First-principles data

| Crystal | Symmetry | Case | Method | Result | measured |
|---|---|---|---|---|---|
| AlB₃₁N₃₂ | P-43m, #215 | - | DFT (r2SCAN) | D_calc 3.50 g cm⁻³; energy above the convex hull of competing phases 102 meV/atom; atomization energy per atom 6.73 eV per atom | - |
| ScHf3Co2 | Fd-3m | - | DFT (r2SCAN) | D_calc 10.84 g cm⁻³; energy above the convex hull of competing phases 145 meV/atom; atomization energy per atom 5.56 eV per atom; DOS at E_F 0.93 per eV per atom | - |
| BaCd₂ZnTe₄ | I-42m, #121 | - | r²SCAN+rVV10 | D_calc 5.98 g cm⁻³; atomization energy per atom 2.90 eV per atom; DOS at E_F 0.007 per eV per atom | - |
| NdB₃N₄ | P-62c, #190 | - | DFT (r2SCAN) | D_calc 5.38 g cm⁻³; energy above the convex hull of competing phases 117 meV/atom | - |
| NaHf₃Zr₆Al₆C₁₂Bi₂ | R-3m, #166 | - | DFT (r2SCAN) | D_calc 7.27 g cm⁻³; energy above the convex hull of competing phases 35 meV/atom; atomization energy per atom 6.42 eV per atom; DOS at E_F 0.21 per eV per atom | - |
| MnNiAs | P-62m | - | DFT (r2SCAN) | D_calc 7.62 g cm⁻³; energy above the convex hull of competing phases 17 meV/atom; DOS at E_F 0.36 per eV per atom | - |
| Hf₄O₂N₃ | R-3m, #166 | - | DFT (r2SCAN) | D_calc 12.18 g cm⁻³; energy above the convex hull of competing phases 155 meV/atom; atomization energy per atom 7.45 eV per atom; DOS at E_F 0.29 per eV per atom | - |
| CeSi2 | I41/amd | - | DFT (r2SCAN) | D_calc 5.34 g cm⁻³; energy above the convex hull of competing phases -15 meV/atom; atomization energy per atom 5.11 eV per atom; DOS at E_F 0.71 per eV per atom | density 5.31 g/cm³ (body-centred tetragonal) |
| NaCu3O4 | Pm-3n | - | r²SCAN+U+rVV10 | D_calc 5.84 g cm⁻³; DOS at E_F 0.147 per eV per atom | - |
| MgBe₂(PO₄)₂ | P-31c, #163 | - | DFT (r2SCAN) | D_calc 2.99 g cm⁻³; atomization energy per atom 5.76 eV per atom | - |
| gamma-Ni₃₁Si₁₂ | - | - | DFT (r2SCAN) | D_calc 7.82 g cm⁻³; energy above the convex hull of competing phases 2 meV/atom; atomization energy per atom 5.12 eV per atom; DOS at E_F 0.57 per eV per atom | density 7.56 g/cm³ (hexagonal, calculated from X-ray lattice constants) |
| SnV₂Br₆ | P222₁, #17 | - | DFT (r2SCAN) | D_calc 4.21 g cm⁻³; energy above the convex hull of competing phases 73 meV/atom; atomization energy per atom 3.36 eV per atom | - |
| gallium(III) oxide | P6₁, #169 | - | DFT (r2SCAN) | D_calc 4.65 g cm⁻³; energy above the convex hull of competing phases 112 meV/atom; atomization energy per atom 4.82 eV per atom | Ga2O3 (C2/m): cohesive energy 4.94 eV per atom (heats of formation); Ga2O3 (corundum, R-3c): density 6.44 g/cm³ (calculated from unit cell) |
| HfZrSe₂S₂ | P3m1, #156 | - | r²SCAN+rVV10 | D_calc 5.67 g cm⁻³; energy above the convex hull of competing phases 11 meV/atom; atomization energy per atom 5.71 eV per atom | - |
| wurtzite BeTe | P63mc | - | DFT (r2SCAN) | D_calc 5.01 g cm⁻³; energy above the convex hull of competing phases 6 meV/atom; atomization energy per atom 3.49 eV per atom | BeTe (F-43m): cohesive energy 661 kJ/mol (heats of formation); BeTe (zincblende, F-43m): density 5.09 g/cm³ (calculated (X-ray) density) |
| Cs2Ag2TiTe4 | P42/mcm | - | r²SCAN+rVV10 | D_calc 5.46 g cm⁻³; energy above the convex hull of competing phases -51 meV/atom; atomization energy per atom 3.40 eV per atom | - |
| Rb₃Ga₂AlTe₆ | C2/c, #15 | - | r²SCAN+rVV10 | D_calc 4.41 g cm⁻³; energy above the convex hull of competing phases 33 meV/atom; atomization energy per atom 3.13 eV per atom | - |
| Sr9Bi2Te6 | P-1 | - | r²SCAN+rVV10 | D_calc 4.99 g cm⁻³; energy above the convex hull of competing phases 41 meV/atom; atomization energy per atom 3.95 eV per atom | - |
| Zr₁₈Sn₆Si₃O | Amm2, #38 | without spin polarization | DFT (r2SCAN) | D_calc 6.80 g cm⁻³; atomization energy per atom 5.77 eV per atom; DOS at E_F 0.30 per eV per atom | - |
| CdSnF₆ | Pn-3, #201 | - | r²SCAN+rVV10 | D_calc 4.54 g cm⁻³; energy above the convex hull of competing phases 18 meV/atom; atomization energy per atom 3.92 eV per atom | - |
| CsBiTe₂ | P6₃/mmc, #194 | - | r²SCAN+rVV10 | D_calc 6.15 g cm⁻³; energy above the convex hull of competing phases -26 meV/atom; atomization energy per atom 2.83 eV per atom | - |
| Cs4Hf10Zr4C7O14 | R3 | - | DFT (r2SCAN) | D_calc 7.89 g cm⁻³; energy above the convex hull of competing phases 51 meV/atom; atomization energy per atom 7.04 eV per atom; DOS at E_F 0.12 per eV per atom | - |
| In₇GeCAs₇S₃₂ | P1, #1 | - | r²SCAN+rVV10 | D_calc 3.43 g cm⁻³; energy above the convex hull of competing phases 119 meV/atom; atomization energy per atom 3.38 eV per atom | - |
| NiAgCd2 | Fm-3m | - | DFT (r2SCAN) | D_calc 9.74 g cm⁻³; energy above the convex hull of competing phases 107 meV/atom; atomization energy per atom 2.35 eV per atom; DOS at E_F 0.41 per eV per atom | - |